the (010) Al$_{2}$GaAs$_{3}$ surface (Imm2, orthorhombic) (thickness t = 12.2 Å) was studied in SCAN, where its CBM depth below vacuum equals 4.1 eV.
the (010) V$_{2}$MgO$_{6}$ surface (C2/m, monoclinic) (thickness t = 6.9 Å) was studied in PBEsol, where its CBM depth below vacuum equals 4.8 eV.
Experimentally, GaSe (phase not stated) has an electron affinity of 3.35 eV. A two-dimensional crystal of gamma-GaSe (2-layer) was studied in PBE+D3(BJ), where its CBM depth below vacuum equals 4.0 eV.
As measured, GeTe (R3m) has an electron affinity of 4.2 eV (2e+20 carriers per cm³, from Al-Al2O3-GeTe junction, tunnelling). Within HSEsol, the (11$\bar{2}$0) alpha-GeTe surface (thickness t = 22.9 Å) is found to have a CBM depth below vacuum of 4.2 eV.
Within HSE06, the (110) surface of ZrPtGe (F-43m) (10.8 Å film) is found to have a CBM depth below vacuum of 3.7 eV.
A two-dimensional crystal of PbSn$_{2}$GeSe$_{4}$ was studied in LDA (remark: doubtful), where its CBM depth below vacuum equals 3.6 eV.
A two-dimensional crystal of SO$_{6}$I$_{2}$ (C2/c, monoclinic) (1 layer thick) was studied in HSE06@PBE, where its CBM depth below vacuum equals 4.9 eV.
The (11-20) surface of CaCd2As2 (P-3m1) (6.7 Å film) was studied in PBE+D3, where its CBM depth below vacuum equals 4.2 eV.
the (11$\bar{2}$0) Ga$_{5}$PAs$_{4}$ surface (R3m, rhombohedral) (thickness t = 7.9 Å) was studied in PBE, where its CBM depth below vacuum equals 4.0 eV.
Experiment gives BN (cubic, F-43m) an electron affinity of -0.3 eV. Within revPBE, the (10$\bar{1}$0) wurtzite BN surface (thickness t = 6.6 Å) is found to have a CBM depth below vacuum of 1.2 eV.
the (010) InSc$_{3}$YN$_{5}$ surface (Imm2, orthorhombic) (thickness t = 6.9 Å) was studied in PBEsol, where its CBM depth below vacuum equals 3.1 eV.
Measurements on Ta2O5 (phase not stated) find an electron affinity of 3.3 eV. Within PBEsol, the (110) Ta$_{2}$O$_{5}$ surface (Cmmm, orthorhombic) (thickness t = 11.1 Å) is found to have a CBM depth below vacuum of 4.2 eV.